[r2SCAN+rVV10//rev-vdW-DF2] *TiCl → *Ti + *Cl on TiSi2(021) (C49 phase, Si-terminated, a < c < b) (remark: the same calculation in rev-vdW-DF2 missed its lab check; the surface itself rearranges): E_TS − E_IS, with the adsorbed reactant as initial state = 1.35 eV
[optB88-vdW//rev-vdW-DF2] the reaction Hacac* → acac* + H* on Al/Sc-terminated Al3Sc(111), Hacac: acetylacetone (enol), acac: acetylacetonate (remark: the same calculation in rev-vdW-DF2 missed its lab check): E_TS − E_IS, with the adsorbed reactant as initial state = 0.49 eV, apparent activation energy relative to the gas-phase reactant = -1.32 eV